* La2NiZnS6 [R-3]: BLYP volume 21.8 Å³ per atom
* SrCd2S3 [Cmmm]: optB88-vdW volume 25.9 Å³ per atom